MgZnO2 (space group P4/mmm) was studied in DFT (LDA), where its energy of mixing from MgO and ZnO in the Fm-3m structure equals -12.92 meV/atom.